## B27-titanium monoboride, dilute Ni impurity
DFT-r2SCAN results
remark: it replaces B; with a chemical potential of -1.79 eV for the replaced atom
solution energy relative to the elemental solute: 0.81 eV

## GeSiTi2 (P21/m), dilute Ru impurity
DFT-r2SCAN results
remark: it replaces Ti; with a chemical potential of -1.33 eV for the replaced atom
solution energy relative to the elemental solute: 0.24 eV

## orthorhombic monostrontium ruthenate, dilute W impurity
DFT-r2SCAN results
remark: it replaces Ru; with a chemical potential of -1.27 eV for the replaced atom
solution energy relative to the elemental solute: -5.75 eV

## Al3Fe2Si3 (P21/c), dilute As impurity
DFT-r2SCAN results
remark: it replaces Si; with a chemical potential of 0.0 eV for the replaced atom
solution energy relative to the elemental solute: 0.29 eV

## B2 rhodium aluminide, dilute Sn impurity
DFT-r2SCAN results
remark: it replaces Al; with a chemical potential of -2.33 eV for the replaced atom
solution energy relative to the elemental solute: 0.13 eV

## La4Rh3 (I-43d), dilute Mn solute
DFT-r2SCAN results
remark: it replaces La; with a chemical potential of -0.28 eV for the replaced atom
solution energy relative to the elemental solute: 0.96 eV

## Cu4MgY (F-43m), dilute Ru impurity
DFT-r2SCAN results
remark: it replaces Cu; with a chemical potential of -0.24 eV for the replaced atom
solution energy relative to the elemental solute: 0.01 eV

## L12 FeNi3, dilute Ag impurity
DFT-r2SCAN results
remark: it replaces Fe; with a chemical potential of -0.51 eV for the replaced atom
solution energy relative to the elemental solute: 0.96 eV

## Hf5C4N (Immm), dilute Sn solute
DFT-r2SCAN results
remark: it replaces Hf; with a chemical potential of -2.23 eV for the replaced atom
solution energy relative to the elemental solute: 3.78 eV

## Ir3Si (I4/mcm), dilute B on the Si site (B_Si)
DFT-r2SCAN results
remark: with a chemical potential of -1.7 eV for the replaced atom
solution energy relative to the elemental solute: 0.59 eV

## Cu3Ni (Pm-3m), dilute Mg impurity
DFT-r2SCAN results
remark: it replaces Cu; with a chemical potential of 0.0 eV for the replaced atom
solution energy relative to the elemental solute: -0.30 eV

## WC-type MoN (P-6m2), dilute W solute
DFT-r2SCAN results
remark: it replaces Mo; with a chemical potential of 0.0 eV for the replaced atom
solution energy relative to the elemental solute: 0.38 eV

## wolfram, dilute Zr impurity
DFT-r2SCAN results
remark: it replaces W
solution energy relative to the elemental solute: 0.20 eV
solution energy at the solubility limit: 0.60 eV
volume change: 4.1 Å³ per solute atom
strongest solute–vacancy binding energy among neighboring sites: 0.23 eV

## NbAs (I41md), dilute Si solute
DFT-r2SCAN results
remark: it replaces As; with a chemical potential of -1.25 eV for the replaced atom
solution energy relative to the elemental solute: -0.25 eV

## Al3RuSc2 (P63/mmc), dilute Mn impurity
DFT-r2SCAN results
remark: it replaces Ru; with a chemical potential of -1.65 eV for the replaced atom
solution energy relative to the elemental solute: -0.52 eV

## Cu3OTi3 (Fd-3m), dilute As impurity
DFT-r2SCAN results
remark: it replaces Cu; with a chemical potential of -0.02 eV for the replaced atom
solution energy relative to the elemental solute: -1.24 eV

## Fe9LaSi4 (I4/mcm), dilute As impurity
DFT-r2SCAN results
remark: it replaces Si; with a chemical potential of -0.76 eV for the replaced atom
solution energy relative to the elemental solute: -0.56 eV

## rock-salt tantalum(IV) carbide, dilute Sn impurity
DFT-r2SCAN results
remark: it replaces Ta; with a chemical potential of -1.38 eV for the replaced atom
solution energy relative to the elemental solute: 3.99 eV

## α-IrSn4, dilute Pt impurity
DFT-r2SCAN results
remark: it replaces Ir; with a chemical potential of -0.89 eV for the replaced atom
solution energy relative to the elemental solute: -1.07 eV

## Al (Fm-3m), dilute Ru solute
DFT-r2SCAN results
remark: it replaces Al
solution energy relative to the elemental solute: -1.73 eV
solution energy at the solubility limit: 0.69 eV
volume change: -7.5 Å³ per solute atom
strongest solute–vacancy binding energy among neighboring sites: -0.09 eV

## Fe3C-type Pt3Si, dilute Ga impurity
DFT-r2SCAN results
remark: it replaces Si; with a chemical potential of -2.41 eV for the replaced atom
solution energy relative to the elemental solute: -2.05 eV

## Ga3Ti2Zr3 (P63/mcm), dilute S impurity
DFT-r2SCAN results
remark: it replaces Ga; with a chemical potential of -1.44 eV for the replaced atom
solution energy relative to the elemental solute: -3.53 eV

## rock-salt titanium(IV) carbide (Fm-3m), dilute B on the C site (B_C)
DFT-r2SCAN results
remark: with a chemical potential of -0.93 eV for the replaced atom
solution energy relative to the elemental solute: 0.29 eV

## alpha-niobium hemicarbide (Pnma), dilute Sb impurity
DFT-r2SCAN results
remark: it replaces Nb; with a chemical potential of -0.29 eV for the replaced atom
solution energy relative to the elemental solute: 2.90 eV

## tetragonal Fe2B (I4/mcm), dilute S solute
DFT-r2SCAN results
remark: it replaces B; with a chemical potential of -0.73 eV for the replaced atom
solution energy relative to the elemental solute: 0.93 eV

## B2 RuAl (Pm-3m), dilute Ni solute
DFT-r2SCAN results
remark: it replaces Ru; with a chemical potential of -0.44 eV for the replaced atom
solution energy relative to the elemental solute: -0.72 eV

## EuGe2Zn2 (P4/nmm), dilute Se impurity
DFT-r2SCAN results
remark: it replaces Ge; with a chemical potential of -0.06 eV for the replaced atom
solution energy relative to the elemental solute: -0.64 eV

## oP10-chromium tetraboride, dilute Al impurity
DFT-r2SCAN results
remark: it replaces Cr; with a chemical potential of -1.36 eV for the replaced atom
solution energy relative to the elemental solute: 1.98 eV

## Mo15S19 (P63/m), dilute Cr solute
DFT-r2SCAN results
remark: it replaces Mo; with a chemical potential of 0.0 eV for the replaced atom
solution energy relative to the elemental solute: -0.10 eV

## CdI2-type hafnium(IV) telluride, dilute Ge impurity
r2SCAN+rVV10 results
remark: it replaces Hf; with a chemical potential of -2.89 eV for the replaced atom
solution energy relative to the elemental solute: 0.51 eV

## GeSn3 (P-4m2), dilute Au impurity
DFT-r2SCAN results
remark: it replaces Ge; with a chemical potential of 0.0 eV for the replaced atom
solution energy relative to the elemental solute: 0.41 eV

## Co7W (P-6m2), dilute Sn impurity
DFT-r2SCAN results
remark: it replaces W; with a chemical potential of 0.0 eV for the replaced atom
solution energy relative to the elemental solute: 0.11 eV